Simulation summary

Compound	Space group	Theory	Result	experiment
ordered HgS0.5Se0.5	P-4m2, tetragonal	r2SCAN+D3(BJ)-ATM	volume 27.4 A^3/atom	-
simple cubic Sn	-	PBE	density 6.675 g cm⁻³; average distance from each atom to its closest neighbor 3.091 angstrom; lattice parameter a 3.091 angstrom; ⟨d⟩ from the Sn site to its 6 NNs 3.091 angstrom	Sn (white tin (β, body-centred tetragonal), I41/amd): density 7.3 g/cm³
Cu1 Pd2 Sb1	P-6m2, hexagonal	PW91	volume 18.9 A^3/atom	-
wurtzite GaN	P63mc	PW91	bulk elastic modulus 186 GPa	bulk modulus 188 GPa (hexagonal)